Simulation summary

1. gas-phase reaction SiF2(CH3)2 → SiF2CH2 + CH4: PBE0-D3(BJ) absolute value of the TS imaginary frequency 1029 cm-1, d(C–H) at the transition state for the bond being cleaved 1.781 Å, d(Si–C) at the transition state for the bond being cleaved 2.134 Å, C-H separation at the saddle point for the nascent bond 1.296 Å
2. bare W(110) slab, reaction [C2H3O2]* + Mo(PhEt)2 → [C2H3O2]Mo(PhEt)* + PhEt (Mo(PhEt)2 = bis(ethylbenzene)molybdenum) at a full inhibitor layer of acetic acid (bound by AcOH → C2H3O2* + ½ H2; 7.4 per nm²), 1.48 nm² cell: r2SCAN+rVV10 (remark: not checked against measurements; from a constrained structure, not a true saddle) E_TS relative to the separated reactants 1.33 eV, activation energy E_a referenced to the adsorbed state 2.09 eV
3. YPd2Si (space group Pnma), r2SCAN structure, axes c < b < a: r2SCAN + SOC ballistic-limit conductance per cross-sectional area, current crossing the (001) plane 0.182 ×10¹⁵ S/m², ballistic-limit conductance per cross-sectional area, current crossing the (100) plane 0.240 ×10¹⁵ S/m², ballistic-limit conductance per cross-sectional area, current crossing the (010) plane 0.315 ×10¹⁵ S/m², ballistic-limit conductance per cross-sectional area, current crossing the (110) plane 0.272 ×10¹⁵ S/m², ballistic-limit conductance per cross-sectional area, current crossing the (101) plane 0.212 ×10¹⁵ S/m², ballistic-limit conductance per cross-sectional area, current crossing the (011) plane 0.238 ×10¹⁵ S/m²
4. gas-phase reaction TaOF3 → TaOF2 + F: a collision-limit estimate on r2SCAN-D4//PBE0-D3(BJ) (remark: not checked against measurements) log10 of an upper bound on the high-pressure rate constant in s⁻¹ at 200 °C -51.7, log10 of an upper bound on the high-pressure rate constant in s⁻¹ at 300 °C -39.6, log10 of an upper bound on the high-pressure rate constant in s⁻¹ at 400 °C -31.1
5. amorphous Ga2O3, O atom (bonded to 3 Ga; 3.16 Å from the defect) at an O vacancy (charge 0; the missing O was bonded to 2 Ga; nearest metals Ga at 1.3 Å, Ga at 1.6 Å, Ga at 3.0 Å, Ga at 3.5 Å and Ga at 3.7 Å): LAK on r2SCAN geometries (remark: such values missed their lab check; a learned potential made the glass; includes a lasting rearrangement of the glass) NQCC C_Q for ¹⁷O 4.83 MHz
6. bare Ru(0001) slab, reaction Ru(tmm)(CO)3 → Ru(tmm)(CO)2* + CO* (Ru(tmm)(CO)3 = tricarbonyl(trimethylenemethane)ruthenium) at a full inhibitor layer of hexanethiol (bound by HexSH → C6H13S* + ½ H2; 5.7 per nm²), 1.57 nm² cell: rev-vdW-DF2//r2SCAN+rVV10 (remark: not checked against measurements; a higher saddle may lie on the way; a spectator ligand has slipped on or left its metal; the inhibitors move aside, over an unknown barrier) E_TS relative to the separated reactants 2.45 eV, activation energy E_a referenced to the adsorbed state 2.71 eV, change in transition-state energy on inhibition, inhibited minus uninhibited, most favourable site on each surface 5.79 eV
7. gaseous Ir(C5Me5)(C2H4)2, name: bis(ethylene)(pentamethylcyclopentadienyl)iridium: binary-encounter-Bethe (BEB) theory on Hartree-Fock orbitals with an ωB97M-V threshold (remark: not checked against measurements; Hartree-Fock's electronic state may differ from DFT's) total ionization cross section at an incident electron energy of 8 eV 0.309 Å², total ionization cross section at an incident electron energy of 10 eV 1.22 Å², total ionization cross section at an incident electron energy of 12 eV 2.99 Å², total ionization cross section at an incident electron energy of 15 eV 6.48 Å², total ionization cross section at an incident electron energy of 20 eV 14.9 Å², total ionization cross section at an incident electron energy of 30 eV 27.6 Å²
8. outward diffusion of H at the Ni-terminated δ-Ni2Si(100) surface, axes b < a < c, 1.9 H atoms/nm², from its most stable site up to 2.15 Å deep to that on the surface, no tunneling: RPBE + harmonic transition-state theory on rescaled rev-vdW-DF2 geometries and vibrations (remark: not checked against measurements) log₁₀(k/s⁻¹) at 200 °C 12.0, log₁₀(k/s⁻¹) at 300 °C 12.3, log₁₀(k/s⁻¹) at 400 °C 12.4
9. hydroxylated α-Al2O3 (0001) facet with bridge-bonded OH at a surface concentration of 15.3/nm², C atom (in C9H21O3Ti; bonded to 3 H and C; one of 6 alike) of the adsorbed product of the step O-H* + Ti(OiPr)4 → O-Ti(OiPr)3* + iPrOH, coverage 0.73 per nm²: HSE06 ΔSCF on r2SCAN+rVV10 geometries (remark: not checked against measurements; the product may have lower forms) core-level C 1s binding-energy shift (relative to C bonded to 3 H and C in gaseous Ti(OiPr)4) -1.24 eV
10. gaseous CrO2Br2, name: dibromodioxochromium: ωB97M-V//ωB97X-D3(BJ) Cr 3d character of the excess-electron orbital in the relaxed anion 60 %, Br 4p character of the excess-electron orbital in the relaxed anion 19 %, O 2p character of the excess-electron orbital in the relaxed anion 17 %, portion of the geometry-optimised anion's extra-electron orbital falling outside the shells occupied in the free atoms 5 %, RMS radius of the excess-electron orbital in the relaxed anion 1.5 Å
11. reaction step from Al(CH3)2* and MoO2F2* to Al(CH3)2F* and MoO2F* on the Mo(110) facet: RPBE//rev-vdW-DF2 (remark: this method puts whole depositions too far uphill; a pose with a barely broken bond is lower) reaction energy with each species adsorbed separately -0.58 eV
12. amorphous InGaZnO4 of low density (4.75 g/cm³), O atom (bonded to 1 In, 1 Ga and 1 Zn; 2.61 Å from the defect) at interstitial H (charge +1; as a hydroxyl; nearest metals Ga at 2.4 Å, In at 2.6 Å, Zn at 2.8 Å, Ga at 3.2 Å and Zn at 3.3 Å): r2SCAN (remark: not checked against measurements; a learned potential made the glass; without the cell's charged background, about 0.2 eV higher per unit of positive charge; with the core hole its sign may differ) initial-state ΔBE(O 1s) vs. the O mean in the defect-free film -0.32 eV, initial-state O 1s core-level binding energy shift relative to the same atom in the defect-free structure 0.29 eV
13. reaction (Cp)* → CHCHCHCHCH* on Co/Si-terminated CoSi(100): rev-vdW-DF2 (remark: not checked against measurements) reaction energy with each species adsorbed separately 0.24 eV
14. the gas-phase reaction Co(CO)2(NO)(PH3) → Co(CO)(NO)(PH3) + CO: PBE0-D3(BJ) (remark: this method missed its lab check; the functionals disagree widely) DH_298 (bond dissociation enthalpy) 148.3 kJ/mol, reaction entropy ΔS_r (298 K, 1 bar) 164 J/(mol K)
15. monoclinic (P21/c) HfO2 with In on 6.25% of the cation sites and compensating vacancies on 1.56% of the O sites, stress-free, one quasi-random Hf30In2O63 cell: r2SCAN+rVV10 β 99.2 degrees, average volume per cation 34.41 Å³
16. hydroxylated m-HfO2(-111) surface (OH coverage: 2.3 nm⁻² terminal, 2.3 nm⁻² bridging), band of the torsion of OH bonded to Hf (mixed with the bend of OH bonded to Hf; the higher in wavenumber of 2 such; one mode per cell) at the reacting site after the step O-H* + HfI4 → O-HfI3* + HI, 1.3 nm² cell: rev-vdW-DF2 (remark: not checked against measurements; the product may have lower forms) IR intensity per cell from the dynamic dipole normal to the surface 22 km/mol
17. a 4-atom Ir cluster on bare RuAl(110), lowest form found, unreacted with the surface: RPBE (remark: the same calculation in r2SCAN+rVV10 missed its lab check; a larger cell may hold a lower, longer shape) E_b = [n E_adatom/slab − E_cluster/slab − (n − 1) E_slab]/n 0.47 eV, dissociation energy for loss of one atom as an isolated adatom 0.63 eV, ΔE per atom relative to bulk metal 0.74 eV, binding energy per atom relative to free atoms (positive = bound) 5.78 eV, fragmentation energy, N → 2 + 2 atoms, both fragments adsorbed 0.30 eV
18. vacant O site at the 180° domain wall lying in the (100) plane of the polar o-phase (Pca2₁) of ZrO2, with the tetragonal pattern kept and the polar layers in register, charge +2, defect at (0.25, 0.75, 0.25) of the non-polar parent's cell, 3-fold O site, one defect per 51 Å² of wall, wall moving with oxygen staying in its cation tetrahedron: LDA on r2SCAN+rVV10 geometries (remark: not checked against measurements; depends on the cell's width) ΔE‡ for motion of the undefected domain wall, same area of wall 0.186 eV
19. amorphous SiO2 with 4.1 OH groups/nm², N atom (in C4H12NSi; bonded to 2 C and Si; accepting an H bond from O) of the adsorbed product of the step O-H* + SiH2(NEt2)2 → O-SiH2(NEt2)* + HNEt2, coverage 0.69 per nm²: r2SCAN+rVV10 (remark: one small patch, and a learned potential made the glass; the surface is metastable, as it has a lower form; the product may have lower forms) shortest N–C bond length 1.48 Å, N-C bond length (max) 1.49 Å, length of the N–Si bond 1.76 Å, acceptor···H separation in the H bond accepted from O–H 1.66 Å, height h above the top non-H atom of the adsorbate-free slab 0.3 Å
20. 4H-SiC, B_C–N_C center, 4H polytype, charge +1, spin 1/2, on the hexagonal site of C and the quasi-cubic site of C, about C1 symmetry, nucleus: Si with 3 C at 1.87 to 1.90 Å and 1 B at 2.00 Å, 2.0 Å from the atom with the most spin: HSE06 Voronoi spin population of the atom 0.099 electrons, integrated s spin density inside the atomic PAW sphere 0.004 electrons, local p-channel spin population (PAW-sphere projection) 0.058 electrons, d-orbital spin population in the atom's PAW sphere 0.014 electrons
21. gaseous TiCl2(NMe2)2⁻, doublet, anion of: dichlorobis(dimethylamido)titanium: ωB97X-D3(BJ) zero-point energy E_ZP 4.484 eV
22. second transition state in the aqueous cleavage of the Si-H bond of Si-H at a corner of a ten-atom cage cut from silicon and capped with H, as on a (111) face (a cluster model of silicon) by water, 3 further explicit waters, in pure water, associative path; at this point: Si-H breaks and 2 H transfers: B3LYP-D4/C-PCM Si–H distance to the leaving group 1.734 Å, abs(ν_imag) 689 cm-1
23. a single Co adatom on bare TiN(111), ending in Ti: r2SCAN+rVV10 (remark: this method missed its lab check on barriers; functionals disagree on its spin; the slab's magnetism may be an artefact) minimum activation energy for surface diffusion by hopping 0.120 eV
24. dissociative ionization of gas-phase CoOCl by electron impact to give CoCl⁺ + O + 2e⁻: PBE0-D3(BJ)//ωB97X-D3(BJ) (remark: not checked against measurements) 0 K thermochemical threshold energy 12.74 eV
25. Ni substituting for Al at the coincidence interface of NiAl(110) with two sheets of graphene, one antisite atom per 1.04 nm², matched at 9:20 surface cells, rotated by 30°, graphene strained by 0.8% and -1.2%: RPBE+D4 (remark: the same calculation in r2SCAN missed its lab check; an idealized interface, with no sites tried inside the graphene) Rice–Wang ΔW per antisite atom segregated to the NiAl fracture surface (negative if embrittling) -0.03 eV
26. Lu3Ni8Al (space group P63/mmc), r2SCAN structure: PBEsol Fermi velocity averaged over the Fermi surface 2.03 ×10⁵ m/s
27. Si(111), with one H on each top Si atom, ordered monolayer of the alkene C12H7F17 (Si-H* + R-CH=CH2 → Si-CH2CH2R*, R = 1H,1H,2H,2H-perfluorodecyl), 2.23 molecules per nm², 2 per cell: BEEF-vdW on rev-vdW-DF2 geometries (remark: this kind of calculation missed its lab check; such changes were mostly too negative) surface-dipole contribution to the work function change on coating (vacuum-level step, no band bending) -0.11 eV
28. wurtzite-type AlN doped with zinc on 2.08% of the cation sites and oxygen on 2.08% of the anion sites, stress-free, one quasi-random Al47ZnN47O cell, uniform polarization reversal through the layered hexagonal structure: r2SCAN+rVV10 (remark: not checked against measurements) activation barrier for ferroelectric switching 225.8 meV per formula unit, energy of the switched state relative to the initial state, with the dopant sites unchanged 0.0 meV per formula unit
29. single Re atom on freestanding pristine monolayer 1T-PtSe2: rev-vdW-DF2 on r2SCAN+rVV10 geometries (remark: not checked against measurements; may not be converged) through-sheet diffusion barrier from the deepest site 1.00 eV
30. Al7BN8 (space group Cm), Mg_B, an ordered alloy, in the growth that favours it most, with chemical potentials relative to the elements of -0.85 eV for Mg and -1.72 eV for B: r2SCAN with HSE06 band edges (remark: the host itself is unstable; the chemical potentials are unsure; not converged with the cell's size; not checked against measurements) defect formation energy of the -1 charge state for E_F at the valence band edge 0.23 eV, midgap formation energy -2.31 eV
31. the gas-phase reaction IrCl3 + NH3 → IrCl2(NH2) + HCl: PBE0-D3(BJ) (remark: not checked against measurements) reaction enthalpy ΔH_r at T = 298 K -4.4 kJ/mol, reaction entropy ΔS_r (298 K, 1 bar) -22 J/(mol K)
32. W substituting for Mo adjacent to V_Te in free-standing monolayer 2H-MoTe2: dielectric-dependent range-separated hybrid r2SCAN (remark: such values missed their lab check) (0/+) level relative to the valence band maximum -0.29 eV, donor ionization energy (0/+) 2.19 eV, charge-state transition energy E(+1/0) on the absolute vacuum scale -5.69 eV, acceptor ionization energy (−/0) 1.34 eV, (−/0) level's depth below the conduction band minimum 0.56 eV, charge-state transition energy E(0/-1) on the absolute vacuum scale -4.06 eV